DFT results

r2SCAN on HSE06 geometries run on monoclinic HfO2 (space group P21/c), Zr on Hf's site next to interstitial O, charge -1, spin 1/2, about C1 symmetry, nucleus: Hf with 7 O at 2.05 to 2.24 Å, 3.18 Å from the atom with the most spin (remark: this charge is never the stable one) finished: atomic spin population (Voronoi partitioning) = -0.005 electrons